Calculated properties

Crystal	System	Method	Remark	Result
bare α-quartz SiO2(0001), closed by siloxane bridges	recoil ejection of O from the surface, T = 0 K, cell area A = 1.44 nm², outward recoil ⊥ surface, outermost O bound to 2 substrate Si atoms	HSE06 on r²SCAN geometries	not checked against measurements	vertical dissociation energy for removing a neutral oxygen atom at fixed geometry 8.78 eV
H-Si(100)(2×1) with one Si-H bond on each dimer atom	recoil ejection of H from the surface, kick 25° from the outward normal at a random open azimuth to the H atom, which has 1 H-Si bond to the surface and is outermost, 1.18 nm² cell at 0 K	PBEsol on r²SCAN geometries	the same calculation in r2SCAN missed its lab check on differences between elements' cohesive energies	vertical dissociation energy for removing a neutral hydrogen atom at fixed geometry 3.51 eV
bare β-Si3N4(10-10)	recoil ejection of N from the surface, kick along the outward normal to the N atom, which has 2 N-Si bonds to the surface and is outermost, 1.32 nm² cell at 0 K	PBEsol on r²SCAN geometries	not checked against measurements	vertical dissociation energy for removing a neutral nitrogen atom at fixed geometry 8.28 eV
bare Ru(0001)	recoil ejection of Ru from the surface, kick along the outward normal to the Ru atom, which has 9 Ru-Ru bonds to the surface and is outermost, 0.76 nm² cell at 0 K	RPBE on r²SCAN geometries	the same calculation in r2SCAN missed its lab check on differences between elements' cohesive energies	vertical dissociation energy for removing a neutral ruthenium atom at fixed geometry 7.48 eV
initially clean W(110) with 7.1 O atoms added per nm²	recoil ejection of O from the surface, T = 0 K, cell area A = 0.85 nm², outward recoil ⊥ surface, outermost O bound to 3 substrate W atoms	r²SCAN	this method missed its lab check on differences between elements' cohesive energies	vertical dissociation energy for removing a neutral oxygen atom at fixed geometry 7.36 eV
Si0.5Ge0.5(100), with OH on each dimer's Si and H on its Ge, on alternate sides of the row	recoil ejection of H from the surface, kick along the outward normal to the H atom, which has 1 H-O bond to the surface and is outermost, 1.22 nm² cell at 0 K	RPBE on r²SCAN geometries	not checked against measurements	vertical dissociation energy for removing a neutral hydrogen atom at fixed geometry 4.01 eV
amorphous HfO2 with 6.7 OH per nm²	recoil ejection of OH from the surface, center-of-mass impulse on OH along the outward normal, with its O atom 0.54 Å below the highest atom and 1 O-Hf bond to the substrate, cell area 1.19 nm², T = 0 K	r²SCAN	not checked against measurements; a learned potential made the glass	single-point removal energy of neutral OH with no geometry optimization 5.93 eV
initially clean Cu(111) with 1.5 F atoms added per nm²	recoil ejection of F from the surface, T = 0 K, cell area A = 0.66 nm², outward recoil ⊥ surface, outermost F bound to 3 substrate Cu atoms	r²SCAN	this method missed its lab check on differences between elements' cohesive energies	vertical dissociation energy for removing a neutral fluorine atom at fixed geometry 4.15 eV
initially bare Mo(110), then modified (added H: 3.6 per nm²)	recoil ejection of Mo from the surface, kick along the outward normal to the Mo atom, which has 10 Mo-Mo and 1 Mo-H bonds to the surface and lies 1.07 Å below the highest atom, 0.84 nm² cell at 0 K	r²SCAN	this method missed its lab check on differences between elements' cohesive energies	vertical dissociation energy for removing a neutral molybdenum atom at fixed geometry 7.50 eV